DFT results

Compound	Case	Theory	Remark	ΔEB(Ga 1s, initial state) with respect to the pristine-film Ga average [eV]	Initial-state Ga 1s core-level binding energy shift relative to the same atom in the defect-free structure [eV]
amorphous In-Ga-Zn-O (In:Ga:Zn = 4:1:1)	Ga atom (bonded to 4 O; 3.91 Å from the defect) at an O vacancy holding one H (charge -1; as H on metal; the missing O was bonded to 3 In and 1 Ga; nearest metals In at 1.6 Å, In at 1.7 Å, In at 2.5 Å, In at 3.3 Å and In at 3.4 Å)	r2SCAN meta-GGA	not checked against measurements; a learned potential made the glass; it may ionize in a larger cell; metals trap two of the electrons, and in HSE06 such forms are almost never as stable as charge +1; without the cell's charged background, about 0.2 eV higher per unit of positive charge; with the core hole its sign may differ	0.05	0.03
low-density amorphous InGaZnO4 (5.24 g/cm³)	Ga atom (bonded to 4 O; 3.21 Å from the defect) at an O vacancy holding one H (charge -1; as H on metal; the missing O was bonded to 2 Ga and 1 Zn; nearest metals Ga at 2.0 Å, Ga at 2.2 Å, In at 2.6 Å, Zn at 2.6 Å and Ga at 3.3 Å)	r2SCAN meta-GGA	not checked against measurements; a learned potential made the glass; it may ionize in a larger cell; metals trap two of the electrons, and in HSE06 such forms are almost never as stable as charge +1; without the cell's charged background, about 0.2 eV higher per unit of positive charge; with the core hole its sign may differ	0.03	0.20
amorphous In-Ga-Zn oxide (In:Ga:Zn = 2:3:1)	Ga atom (bonded to 5 O; 2.87 Å from the defect) at an O vacancy holding two H (charge +2; as one H on metal and a hydroxyl; the missing O was bonded to 1 In and 2 Ga; nearest metals Ga at 2.0 Å, In at 2.0 Å, Ga at 2.5 Å, Zn at 3.5 Å and Ga at 3.5 Å)	r2SCAN meta-GGA	not checked against measurements; a learned potential made the glass; without the cell's charged background, about 0.2 eV higher per unit of positive charge; with the core hole its sign may differ	-0.03	0.31
a-InGaO (In:Ga = 1:2)	Ga atom (bonded to 4 O; 3.19 Å from the defect) at interstitial H (charge -1; as H on metal; nearest metals In at 1.8 Å, Ga at 1.9 Å, Ga at 3.2 Å, In at 3.3 Å and Ga at 3.7 Å)	r2SCAN meta-GGA	not checked against measurements; a learned potential made the glass; usually not the lowest form at this charge; without the cell's charged background, about 0.2 eV higher per unit of positive charge; with the core hole its sign may differ	0.04	-0.22
amorphous In-Ga-Zn-O (In:Ga:Zn = 3:1:2)	Ga atom (bonded to 5 O; 2.38 Å from the defect) at interstitial H (charge -1; as a hydroxyl; nearest metals Zn at 2.3 Å, Ga at 2.4 Å, Zn at 2.7 Å, In at 2.8 Å and Ga at 2.8 Å)	r2SCAN meta-GGA	not checked against measurements; a learned potential made the glass; it may ionize in a larger cell; metals trap two of the electrons, and in HSE06 such forms are almost never as stable as charge +1; includes a lasting rearrangement of the glass; without the cell's charged background, about 0.2 eV higher per unit of positive charge; with the core hole its sign may differ	-0.23	0.13
non-crystalline Ga2O3	Ga atom (bonded to 5 O; 3.78 Å from the defect) at an O vacancy holding two H (charge +2; as one H on metal and a hydroxyl; the missing O was bonded to 3 Ga; nearest metals Ga at 1.8 Å, Ga at 1.9 Å, Ga at 2.2 Å, Ga at 2.8 Å and Ga at 2.9 Å)	r2SCAN meta-GGA	not checked against measurements; a learned potential made the glass; without the cell's charged background, about 0.2 eV higher per unit of positive charge; with the core hole its sign may differ	0.24	0.11
amorphous Ga-Zn oxide (Ga:Zn = 2:1)	Ga atom (bonded to 5 O; 3.57 Å from the defect) at an O vacancy (charge 0; the missing O was bonded to 3 Ga; nearest metals Ga at 1.6 Å, Ga at 1.7 Å, Ga at 2.4 Å, Ga at 2.8 Å and Zn at 3.1 Å)	r2SCAN meta-GGA	not checked against measurements; a learned potential made the glass; includes a lasting rearrangement of the glass; with the core hole its sign may differ	-0.45	-0.28
amorphous In-Ga-Zn-O (In:Ga:Zn = 5:1:3)	Ga atom (bonded to 4 O; 3.85 Å from the defect) at interstitial H (charge -1; as H on metal; nearest metals In at 1.8 Å, In at 2.3 Å, In at 2.4 Å, Zn at 2.7 Å and In at 3.4 Å)	r2SCAN meta-GGA	not checked against measurements; a learned potential made the glass; usually not the lowest form at this charge; includes a lasting rearrangement of the glass; without the cell's charged background, about 0.2 eV higher per unit of positive charge; with the core hole its sign may differ	-0.50	0.04
amorphous In-Ga-Zn-O (In:Ga:Zn = 1:1:4)	Ga atom (bonded to 4 O; 3.74 Å from the defect) at an O vacancy (charge 0; the missing O was bonded to 2 In and 2 Zn; nearest metals In at 1.8 Å, In at 2.2 Å, Zn at 2.4 Å, Zn at 3.0 Å and Zn at 3.4 Å)	r2SCAN meta-GGA	not checked against measurements; a learned potential made the glass; it may ionize in a larger cell; with the core hole its sign may differ	-0.05	0.15
amorphous In-Ga-Zn-O (In:Ga:Zn = 2:1:1)	Ga atom (bonded to 4 O; 2.95 Å from the defect) at interstitial H (charge -1; as H on metal; nearest metals In at 1.8 Å, Zn at 2.0 Å, In at 2.8 Å, In at 2.9 Å and Ga at 2.9 Å)	r2SCAN meta-GGA	not checked against measurements; a learned potential made the glass; usually not the lowest form at this charge; without the cell's charged background, about 0.2 eV higher per unit of positive charge; with the core hole its sign may differ	-0.46	-0.11
amorphous In-Ga-Zn-O (In:Ga:Zn = 1:1:2)	Ga atom (bonded to 4 O; 3.36 Å from the defect) at interstitial H (charge -1; as a hydroxyl; nearest metals Ga at 2.4 Å, In at 2.6 Å, Zn at 2.9 Å, Ga at 3.1 Å and Ga at 3.3 Å)	r2SCAN meta-GGA	not checked against measurements; a learned potential made the glass; metals trap two of the electrons, and in HSE06 such forms are almost never as stable as charge +1; includes a lasting rearrangement of the glass; without the cell's charged background, about 0.2 eV higher per unit of positive charge; with the core hole its sign may differ	-0.25	0.08
a-InGaO (In:Ga = 3:1)	Ga atom (bonded to 6 O; to 5 O without the defect; 3.95 Å from the defect) at an O vacancy holding one H (charge -1; as H on metal; the missing O was bonded to 3 In and 1 Ga; nearest metals Ga at 1.3 Å, In at 1.7 Å, In at 2.6 Å, In at 2.6 Å and In at 3.7 Å)	r2SCAN meta-GGA	not checked against measurements; a learned potential made the glass; metals trap two of the electrons, and in HSE06 such forms are almost never as stable as charge +1; without the cell's charged background, about 0.2 eV higher per unit of positive charge; with the core hole its sign may differ	-0.23	-0.11